Simulation summary

With ωB97M-V/SMD//B3LYP-D4 with no outer waters, we obtain for Ag(C2H4NO2)(OH)⁻ (aq) (linear, singlet, ligand bound by 1 amine N; ligand, in any protonation state: glycinate) a highest occupied orbital eigenvalue εH of -9.112 eV, a lowest unoccupied molecular orbital (LUMO) energy (state may be diffuse) of 0.830 eV, a continuum solvation energy of -328.8 kJ mol⁻¹ and a dipole moment μ about the centre of mass of 14.86 D.
Calculations on the aqueous [Ir(C3H4N2)(OH)(H2O)4]²⁺ ion (octahedral, singlet, ligand bound by 1 ring N, protonated at ring N; ligand, in any protonation state: pyrazole) with ωB97M-V/SMD//B3LYP-D4 with no outer waters yield a highest occupied orbital eigenvalue εH of -9.364 eV, a lowest unoccupied molecular orbital (LUMO) energy (state may be diffuse) of 0.353 eV, a continuum solvation energy of -881.5 kJ mol⁻¹ and a dipole moment μ about the centre of mass of 6.92 D.
With ωB97M-V/SMD//B3LYP-D4 with no outer waters, we obtain for the aqueous [Ce(C2H5NO2)2(OH)2(H2O)4]²⁺ ion (dodecahedral, singlet, ligand bound by 2 carboxyl O, protonated at amine N ×2; ligand, in any protonation state: glycinate) a highest occupied orbital eigenvalue εH of -10.803 eV, a lowest unoccupied molecular orbital (LUMO) energy (state may be diffuse) of -1.355 eV, a continuum solvation energy of -900.3 kJ mol⁻¹ and a dipole moment μ about the centre of mass of 19.78 D.
With ωB97M-V/SMD//B3LYP-D4 with no outer waters, we obtain for the neutral complex [Zr(C4H5NO4)(OH)2(H2O)2] in water (pentagonal bipyramidal, singlet, ligand bound by 1 amine N and 2 carboxyl O; ligand, in any protonation state: iminodiacetate) a highest occupied orbital eigenvalue εH of -10.164 eV, a lowest unoccupied molecular orbital (LUMO) energy (state may be diffuse) of 0.620 eV, a continuum solvation energy of -203.3 kJ mol⁻¹ and a magnitude of the dipole moment of 8.89 D.
Calculations on the aqueous [Ni(NH3)2(H2O)4]³⁺ ion (spin-1/2 octahedral complex) with ωB97M-V/SMD//B3LYP-D4 with no outer waters yield a highest occupied orbital eigenvalue εH of -11.920 eV, a lowest unoccupied molecular orbital (LUMO) energy (state may be diffuse) of -3.124 eV, a continuum solvation energy of -1968.3 kJ mol⁻¹ and a dipole moment μ about the centre of mass of 2.00 D.
With ωB97M-V/SMD//B3LYP-D4 with no outer waters, we obtain for aqueous [TiO(C9H7NO)(H2O)4]²⁺ (distorted octahedral, singlet, ligand bound by 1 phenolic O, protonated at ring N; ligand, in any protonation state: 8-hydroxyquinolinate) a highest occupied orbital eigenvalue εH of -8.619 eV, a lowest unoccupied molecular orbital (LUMO) energy (state may be diffuse) of -0.671 eV, a continuum solvation energy of -874.2 kJ mol⁻¹ and a dipole moment μ about the centre of mass of 20.93 D.
With ωB97M-V/SMD//B3LYP-D4 with no outer waters, we obtain for the neutral complex [Sr(C4H4O6)(H2O)6] in water (dodecahedral, singlet, ligand bound by 2 carboxyl O, protonated at alcohol O ×2; ligand, in any protonation state: L-tartrate) a highest occupied orbital eigenvalue εH of -9.529 eV, a lowest unoccupied molecular orbital (LUMO) energy (state may be diffuse) of 0.415 eV, a continuum solvation energy of -281.8 kJ mol⁻¹ and a magnitude of the dipole moment of 26.89 D.
Calculations on aqueous [Ce(C6H6O7)(H2O)5]²⁺ (square antiprismatic, singlet, ligand bound by 1 alcohol O and 2 carboxyl O, protonated at carboxyl O ×2; ligand, in any protonation state: citrate) with ωB97M-V/SMD//B3LYP-D4 with no outer waters yield a highest occupied orbital eigenvalue εH of -10.187 eV, a lowest unoccupied molecular orbital (LUMO) energy (state may be diffuse) of -2.112 eV, a continuum solvation energy of -971.5 kJ mol⁻¹ and a dipole moment μ about the centre of mass of 22.55 D.
Calculations on aqueous [Au(CH3N5)2(OH)2]⁺ (square planar, singlet, ligand bound by 2 ring N, protonated at ring N ×2; ligand, in any protonation state: 5-aminotetrazolate) with ωB97M-V/SMD//B3LYP-D4 with no outer waters yield a highest occupied orbital eigenvalue εH of -9.945 eV, a lowest unoccupied molecular orbital (LUMO) energy (state may be diffuse) of -0.712 eV, a continuum solvation energy of -297.1 kJ mol⁻¹ and a dipole moment μ about the centre of mass of 0.96 D.
With ωB97M-V/SMD//B3LYP-D4 with no outer waters, we obtain for the neutral complex [LaF2(OH)(H2O)5] in water (distorted square antiprismatic, singlet) a highest occupied orbital eigenvalue εH of -10.125 eV, a lowest unoccupied molecular orbital (LUMO) energy (state may be diffuse) of 0.389 eV, a continuum solvation energy of -338.0 kJ mol⁻¹ and a magnitude of the dipole moment of 22.14 D.
With ωB97M-V/SMD//B3LYP-D4 with no outer waters, we obtain for the aqueous [Au(C2H8N2)2]³⁺ ion (square planar, singlet, ligand bound by 4 amine N; ligand, in any protonation state: ethylenediamine) a highest occupied orbital eigenvalue εH of -12.339 eV, a lowest unoccupied molecular orbital (LUMO) energy (state may be diffuse) of -1.473 eV, a continuum solvation energy of -1790.6 kJ mol⁻¹ and a dipole moment μ about the centre of mass of 0.00 D.
Calculations on aqueous [Mg(C2H7O7P2)(H2O)4]⁺ (octahedral, singlet, ligand bound by 2 phosphoryl O, protonated at alcohol O and phosphoryl O ×3; ligand, in any protonation state: 1-hydroxyethane-1,1-diphosphonate) with ωB97M-V/SMD//B3LYP-D4 with no outer waters yield a highest occupied orbital eigenvalue εH of -10.214 eV, a lowest unoccupied molecular orbital (LUMO) energy (state may be diffuse) of 0.420 eV, a continuum solvation energy of -366.0 kJ mol⁻¹ and a dipole moment μ about the centre of mass of 17.67 D.